DFT (r2SCAN) run on Mo₇Ag (P4/mmm), V_Ag×, 32-atom host supercell finished: average displacement of first-nearest-neighbor atoms away from the defect site = -0.047 Å, maximum host-atom displacement = 0.093 Å
r2SCAN+rVV10 run on Ge₈S₃Se₅ (P1), V_S× (site 1 of 2), 32-atom host supercell finished: average displacement of first-nearest-neighbor atoms away from the defect site = -0.342 Å, maximum host-atom displacement = 0.454 Å
DFT (r2SCAN) run on RbNaTa₂O₆ (P4/mmm), V_O× (2-fold site), 30-atom host supercell finished: average displacement of first-nearest-neighbor atoms away from the defect site = 0.034 Å, maximum host-atom displacement = 0.093 Å
DFT (r2SCAN) run on InAl₅As₃Sb₃ (P3m1), Al_Sb× (site 1 of 3), 36-atom host supercell finished: average displacement of first-nearest-neighbor atoms away from the defect site = -0.065 Å, maximum host-atom displacement = 0.110 Å
DFT (r2SCAN) run on YScAgIn (F4̄3m), Sc_Y×, 32-atom host supercell finished: average displacement of first-nearest-neighbor atoms away from the defect site = -0.124 Å, maximum host-atom displacement = 0.172 Å
DFT (r2SCAN) run on Hf₂Ta₂C₃N (Pmmm), C_N×, 32-atom host supercell finished: average displacement of first-nearest-neighbor atoms away from the defect site = -0.050 Å, maximum host-atom displacement = 0.092 Å
DFT (r2SCAN) run on Co2HfCSi (Cmcm), neutral C vacancy, 30-atom cell finished: average displacement of first-nearest-neighbor atoms away from the defect site = -0.361 Å, maximum host-atom displacement = 0.362 Å
DFT (r2SCAN) run on MgZn₆O₇ (R3m), V_O× (site 5 of 7), 42-atom host supercell finished: average displacement of first-nearest-neighbor atoms away from the defect site = -0.204 Å, maximum host-atom displacement = 0.297 Å
DFT (r2SCAN) run on CrPt₆Ga (P4/mmm), Cr_Ga×, 32-atom host supercell finished: average displacement of first-nearest-neighbor atoms away from the defect site = -0.004 Å, maximum host-atom displacement = 0.016 Å
r2SCAN+D3(BJ) run on Nb₂Sn₂S₇Se (P3m1), V_Nb× (next to 3 S and 3 Se), 36-atom host supercell finished: average displacement of first-nearest-neighbor atoms away from the defect site = 0.201 Å, maximum host-atom displacement = 0.544 Å
DFT (r2SCAN) run on ScTl₂BiSe₄ (P2/m), Tl_Bi×, 32-atom host supercell finished: average displacement of first-nearest-neighbor atoms away from the defect site = -0.043 Å, maximum host-atom displacement = 0.056 Å
DFT (r2SCAN) run on Nb4VC2N3 (Amm2), neutral V vacancy, 50-atom cell finished: average displacement of first-nearest-neighbor atoms away from the defect site = 0.186 Å, maximum host-atom displacement = 0.245 Å
DFT (r2SCAN) run on MgAu₁₄Al (P4/mmm), Mg_Au× (site 4 of 5), 32-atom host supercell finished: average displacement of first-nearest-neighbor atoms away from the defect site = -0.015 Å, maximum host-atom displacement = 0.124 Å
DFT (r2SCAN) run on Co₂PdNi (I4̄m2), V_Pd×, 32-atom host supercell finished: average displacement of first-nearest-neighbor atoms away from the defect site = -0.092 Å, maximum host-atom displacement = 0.164 Å
DFT (r2SCAN) run on AuAg4In7 (Amm2), neutral Au-on-In antisite (10-fold site), 24-atom cell finished: average displacement of first-nearest-neighbor atoms away from the defect site = -0.059 Å, maximum host-atom displacement = 0.223 Å
DFT (r2SCAN) run on Ag₂Al (P6̄2m), V_Al× (site 2 of 2), 27-atom host supercell finished: average displacement of first-nearest-neighbor atoms away from the defect site = -0.028 Å, maximum host-atom displacement = 0.126 Å